At the DFT-HSE06 level, Ga$_3$PAs$_2$ (Imm2) (using the Al$_3$PAs$_2$ cell parameters) shows a calculated lowest direct bandgap of 1.756 eV.